Simulation summary

Calculations on substitutional Ru at the Ti site 2.8 Å below the Si/Ti-terminated C54-TiSi$_{2}$(131) surface (axes a < b < c) with RPBE on rescaled rev-vdW-DF2 geometries (remark: the same calculation in rev-vdW-DF2 missed its lab check on pure metals) yield a ΔE$_{sub}$ (Ru from Ru(s), Ti to Ti(s)) of 0.44 eV and a seg. energy (ref. like site at depth 4.6 Å, negative favors this site) of 0.20 eV.
Calculations on In substituting for one Al atom at a depth of 5.4 Å in Al-terminated Al$_{3}$Ti(110) with BEEF-vdW on rescaled rev-vdW-DF2 geometries (remark: the same calculation in rev-vdW-DF2 missed its lab check on pure metals) yield an energy change on replacing one aluminum atom with indium drawn from gaseous InH$_{3}$ less 3/2 H$_{2}$, the removed atom going to solid aluminum of -1.07 eV.